Simulation summary

hydroxylated α-Al2O3(0001), with 15.3 bridging OH per nm², Zr atom (in C9H17N2Zr; bonded to 2 N and 5 C, and to 3 O of the surface) of the adsorbed product of the step O-H* + ZrCp(NMe2)3 → O-Zr(C5H5)(NMe2)2* + HNMe2, coverage 0.73 per nm² by r2SCAN+rVV10 (remark: the product may have lower forms) -> minimum bond distance r_min(Zr–N) 2.18 Å, longest Zr–N bond length 2.19 Å, minimum bond distance r_min(Zr–C) 2.58 Å, longest Zr–C bond length 2.62 Å, minimum adsorbate–substrate bond length d(Zr–O) 2.08 Å, longest adsorbate–surface Zr–O bond 2.46 Å
Cl-terminated Si(100)-(2×1) (one Cl per dimer atom), Zr atom (in C8H24N4Zr; bonded to 4 N, and to Cl of the surface) of reacted Zr(NMe2)4 (split into C6H18ClN3Zr (with Cl from the slab, with no bond to the surface) and C2H6N (on Si)), areal coverage of 0.85 per square nanometer by r2SCAN+rVV10 (remark: other products may be lower) -> minimum bond distance r_min(Zr–N) 2.03 Å, longest Zr–N bond length 2.67 Å, Zr–Cl bond length to the surface 2.54 Å, vertical position with respect to the top non-H surface atom prior to adsorption 2.1 Å
Mo(110) with half a monolayer of O adsorbed at three-fold hollows in a (2×1) pattern, Zr atom (bonded to 3 N and 5 C, and to 2 O of the surface) of intact adsorbed ZrCp(NMe2)3, areal coverage of 0.89 per square nanometer by r2SCAN+rVV10 (remark: at best metastable, as a reacted form is lower) -> minimum bond distance r_min(Zr–N) 2.30 Å, longest Zr–N bond length 2.40 Å, minimum bond distance r_min(Zr–C) 2.60 Å, longest Zr–C bond length 2.63 Å, minimum adsorbate–substrate bond length d(Zr–O) 2.16 Å, longest adsorbate–surface Zr–O bond 2.20 Å